DFT results

- surface reaction CH₂CCHC_ads → CHCCHC_ads + H_ads on single-crystal Ir(100): optB88-vdW//rev-vdW-DF2 (remark: not checked against measurements) reaction energy with each species adsorbed separately -0.53 eV
- reaction Rh(CH2CHCH2)* → Rh* + CH2CHCH2* on Al/Rh-terminated RhAl(110) precovered with 3.0 Cl per nm², 1.01 nm² of surface per periodic cell: r2SCAN+rVV10//rev-vdW-DF2 (remark: this method puts whole depositions too far uphill; the layer rearranges into a higher form than its reference, and a lower one may exist) reaction energy with each species adsorbed separately 0.13 eV
- α-cristobalite SiO₂(101) with a single-silanol density of 4.9 nm⁻², reaction Zn-O-H* + SiH(NMe2)3 → Zn-O-SiH(NMe2)2* + HNMe2 (next cycle's ligand exchange; following O-H* + ZnMe2 → O-ZnMe* + CH4 and then O-ZnMe* + H2O → O-Zn(OH)* + CH4; the grafted Zn is bonded to one O and one OH of the surface), calculated in a cell of 1.63 square nanometers: RPBE//r2SCAN+rVV10 (remark: not checked against measurements; the reference surface relaxed to a lower form) overall reaction energy ΔE (isolated reactants → isolated products) -0.57 eV, ΔE from infinitely separated reactants to infinitely separated products for the best of the sites tested -0.39 eV
- surface reaction CH₂C(O)O_ads → CHC(O)O_ads + H_ads on single-crystal Rh(100): r2SCAN+rVV10//rev-vdW-DF2 (remark: not checked against measurements) reaction energy with each species adsorbed separately 0.21 eV
- CH₃CH₂OH* + O* → CH₃CH₂O* + OH* on Ru(0001) (9.8 O/nm² precoverage), 1.02 nm² of surface per periodic cell: r2SCAN+rVV10//rev-vdW-DF2 (remark: not checked against measurements) reaction energy with each species adsorbed separately 0.13 eV
- the reaction Al(CH3CH(CH2)CH3)(hfac)* → Al(hfac)* + CH3CH(CH2)CH3* on Al/Cu-terminated θ-CuAl2(101), hfac: hexafluoroacetylacetonate: rev-vdW-DF2 (remark: this method puts whole depositions too far uphill) reaction energy with each species adsorbed separately 0.53 eV
- H-covered GaN(0001), reaction GeH4(g) + H* → GeH3* + H2(g) (exchange with a surface group; the molecule's H atom bonds to the surface group's H atom, and the rest of the molecule stays on the surface) at a surface Ga atom, H on three top atoms in four, 1.05 nm² cell: rev-vdW-DF2//r2SCAN+rVV10 (remark: not checked against measurements) reaction energy to the adsorbed product state, referenced to the separated reactants, before desorption -0.34 eV, desorption energy E_des (gaseous product) -0.09 eV
- a-Hf₂Si₂O₅N₂, reaction Si-N + HBr → Si-Br + H-N of one molecule with one Si-N bond, attack on Si bonded to 3 O and 1 N, at one 1.69 Å bond chosen for a low-energy TS, the leaving N linked to 1 Si and 3 Hf with angles of 95°, 97° and 138° to that bond: r2SCAN+rVV10 (remark: this method missed its lab check on reaction energies; a learned potential made the glass; the search is unsure in glasses with a metal; the molecule splits at another bond first; the attacked bond doesn't fully break) ΔE_rxn (vs. free molecule + empty glass, negative = favourable) 0.05 eV
- β-Si₃N₄(0001) surface with 6.0 NH₂/nm² and 6.0 NH/nm², reaction N-SiCl3* + NH2 → N-SiCl2(NH2)* + Cl (ligand's substitution by a radical; following N-H* + SiCl4 → N-SiCl3* + HCl; the grafted Si is bonded to one NH of the surface), cell cross-section 1.50 nm² parallel to the surface: HSE06-D3(BJ)//r2SCAN+rVV10 (remark: not checked against measurements; its electronic state is in doubt) reaction energy to the adsorbed product state, referenced to the separated reactants, before desorption -0.72 eV, desorption energy E_des (gaseous product) 0.81 eV
- hydrogenated a-SiCN containing 21 atom % H (Si₄₆N₃₂C₂₆H₂₈ supercell), reaction Si-H + H2 → Si-H + H2 of one molecule with one Si-H bond, one site selected for low TS energy, d(Si–H) = 1.47 Å, attacked Si with 1 H, 2 N and 1 C neighbors, leaving H with 1 Si: r2SCAN+rVV10 (remark: this method missed its lab check on reaction energies; the glass is a bond-switching model; this glass's gap and easiest reactions may be those of defects; an exchange, so it measures only a rearrangement of the glass) reaction energy E_rxn (w.r.t. the isolated molecule and bare glass, by-product outgassed, negative if downhill) 0.00 eV
- elementary step CHOH* → HCO* + H* at the Si/Ti-terminated (0001) surface of Ti₅Si₃: r2SCAN+rVV10//rev-vdW-DF2 (remark: not checked against measurements; run without spin, with rev-vdW-DF2's change with spin added; the program warned about an electronic state) reaction energy with each species adsorbed separately -2.40 eV
- reaction Al(C2H5)2(acac)* → Al(C2H5)(acac)* + C2H5* on Al-terminated NiAl(100), acac: acetylacetonate: optB88-vdW//rev-vdW-DF2 (remark: this method puts whole depositions too far uphill) reaction energy with each species adsorbed separately -0.81 eV
- Al(CH₃)F* → AlF* + CH₃* on Al-terminated Ni₂Al₃(101̄1): optB88-vdW//rev-vdW-DF2 (remark: this method puts whole depositions too far uphill) reaction energy with each species adsorbed separately -0.29 eV
- hydroxylated Al₂O₃(0001) of the α phase, with 15.3 bridging OH groups per nm², reaction O-H* + Mg(EtCp)2 → O-Mg(EtCp)* + EtCpH (first ligand exchange), calculated in a cell of 1.37 square nanometers: rev-vdW-DF2//r2SCAN+rVV10 (remark: not checked against measurements) overall reaction energy ΔE (isolated reactants → isolated products) -1.32 eV, ΔE from infinitely separated reactants to infinitely separated products for the best of the sites tested -1.37 eV, ΔE_rxn from separated reactants to products still adsorbed on the surface -1.91 eV, desorption energy of the gaseous byproduct 0.59 eV
- surface reaction HI(ads) → H(ads) + I(ads) on Si-terminated CoSi₂(111): optB88-vdW//rev-vdW-DF2 (remark: not checked against measurements) reaction energy with each species adsorbed separately -1.35 eV
- bare tetragonal W2N(001), of the β-Mo2N type, etch step CCl4(g) → C (on 5 W) + 4 Cl (each on 2 W) (CCl4 breaking its C-Cl bond), simulation cell with a 1.46 nm² cross-section parallel to the surface: rev-vdW-DF2//r2SCAN+rVV10 (remark: not checked against measurements; its electronic state is in doubt; the surface is metastable, as it has a lower form) product energy with respect to the separated reactants -10.31 eV
- the reaction Mo(C6H6)2* → Mo(C6H6)* + C6H6* on Si-terminated hexagonal MoSi2(10-11): rev-vdW-DF2 (remark: this method puts whole depositions too far uphill) reaction energy with each species adsorbed separately -2.14 eV
- reaction RuH₂(PF₃)₄* + H* → RuH(PF₃)₄* + H₂* on the Al/Ru-terminated RuAl(110) surface: rev-vdW-DF2 (remark: this method puts whole depositions too far uphill; a pose with a barely broken bond is lower) reaction energy with each species adsorbed separately -1.53 eV
- a-WO₃, reaction W-O + H2S → W-SH + H-O of one molecule with one W-O bond, at one 1.7 Å bond picked for a low transition state, with the attacked W bonded to 4 O, and the leaving O to 1 W: r2SCAN on r2SCAN+rVV10 geometries (remark: the same calculation in r2SCAN+rVV10 missed its lab check on reaction energies; a learned potential made the glass; other bonds change too; its cells are open ones, with large voids; the search is unsure in glasses with a metal; the attacked bond doesn't fully break) ΔE_rxn (vs. free molecule + empty glass, negative = favourable) -0.78 eV
- a-GeSe, reaction Ge-Se + NH3 → Ge-NH2 + H-Se of one molecule with one Ge-Se bond, for a representative 2.4 Å Ge–Se bond, attacked Ge coordinated by 2 Se and 2 Ge, leaving Se by 2 Ge, Ge–Se–Ge angle 94°: PBE0-D3(BJ) on r2SCAN+rVV10 geometries (remark: the same calculation in r2SCAN+rVV10 missed its lab check on reaction energies; a learned potential made the glass; other bonds change too) ΔE_rxn (vs. free molecule + empty glass, negative = favourable) 1.24 eV
- the reaction Hf(MeCp)(CH3)* → Hf(MeCp)* + CH3* on Hf/N-terminated HfN(100): optB88-vdW//rev-vdW-DF2 (remark: this method puts whole depositions too far uphill) reaction energy with each species adsorbed separately 0.71 eV
- the reaction Zr(N(CH3)2)3(Cp)* → Zr(N(CH3)2)3* + (Cp)* on Al-terminated D023-ZrAl3(110): rev-vdW-DF2 (remark: this method puts whole depositions too far uphill) reaction energy with each species adsorbed separately -0.72 eV
- the reaction CH2C(O)CHC(O)O* → CHC(O)CHC(O)O* + H* on Pt(111): optB88-vdW//rev-vdW-DF2 (remark: not checked against measurements) reaction energy with each species adsorbed separately 0.43 eV
- HCHO* → CH₂* + O* on Al/Cu-terminated η2-CuAl(001) (axes b < c < a): r2SCAN+rVV10//rev-vdW-DF2 (remark: not checked against measurements) reaction energy with each species adsorbed separately -0.66 eV
- hexagonal La₂O₃(0001) hydroxylated to 10.0 OH/nm², reaction O-H* + O-Ti(NMe2)3* → (O)2Ti(NMe2)2* + HNMe2 (later ligand exchange; following O-H* + Ti(NMe2)4 → O-Ti(NMe2)3* + HNMe2; the grafted Ti is bonded to one O and one OH of the surface), cell cross-section 1.20 nm² parallel to the surface: ωB97M-V//r2SCAN+rVV10 (remark: not checked against measurements) reaction energy to the adsorbed products, before desorption 0.16 eV
- reaction Si2H6* → 2 SiH3* on Ni/Si-terminated NiSi(111) precovered with 1.9 (Cp) per nm², 1.54 nm² of surface per periodic cell: rev-vdW-DF2 (remark: not checked against measurements) reaction energy with each species adsorbed separately -1.43 eV
- Ge(100)-(2×1), with one H on each dimer atom, etch step (*Ge)2(*GeH)Ge(NH2) + HCl(g) → (*Ge)2GeCl(NH2) + *GeH2 (HCl breaking the Ge-Ge dimer bond), 1.28 nm² cell: HSE06-D3(BJ)//r2SCAN+rVV10 with a ωB97M-V cluster correction (remark: not checked against measurements) energy of reaction (infinitely separated reactants to product) -0.78 eV
- dissociation step Mo(C₆H₆)₂(ad) → Mo(C₆H₆)(ad) + C₆H₆(ad) on β-Mo₂N(001) with mixed Mo/N termination: RPBE//rev-vdW-DF2 (remark: this method puts whole depositions too far uphill; an adsorbed state has a lower form, perhaps behind a barrier) reaction energy with each species adsorbed separately -2.18 eV
- cyclo[CH(SiH)CHCHCHCH]* + * → cyclo[CH(Si)CHCHCHCH]* + H* on Si/Ti-terminated TiSi₂(131) in the C54 structure, Miller indices referred to axes with a < b < c: optB88-vdW//rev-vdW-DF2 (remark: not checked against measurements) reaction energy with each species adsorbed separately -0.03 eV
- the reaction SiBr2N(CH3)2* → SiBrN(CH3)2* + Br* on Si-terminated Mo5Si3(110): RPBE//rev-vdW-DF2 (remark: not checked against measurements) reaction energy with each species adsorbed separately -0.86 eV
- amorphous AlOF, ligand transfer F* + Ga(CH3)3 → CH3* + GaF(CH3)2, which hands CH3 to a top Al atom (originally bonded to 4 F and 2 O), simulation cell with a 1.39 nm² cross-section parallel to the surface: RPBE//r2SCAN+rVV10 (remark: not checked against measurements; one site of one small amorphous model; the ligand ends on another atom; the starting site has a lower form) ΔE_reaction, most strongly bound state found to noninteracting products 1.62 eV
- clean GaP(110), etch step (*P)2(*PH)GaCl → the surface without it + GaCl(g) (GaCl leaving; once the site has reacted with 1 HCl), simulation cell with a 1.25 nm² cross-section parallel to the surface: HSE06-D3(BJ)//r2SCAN+rVV10 (remark: not checked against measurements) reaction energy to the separated products 3.47 eV, desorption energy of the product molecule 1.37 eV